First-principles data

WC run on SrCaSnO4 (space group Cmcm) (remark: doubtful: it includes the strain energy of another functional's geometry) finished: energy of mixing from Sr2SnO4 and Ca2SnO4 in the I4/mmm structure = 9.796 meV/atom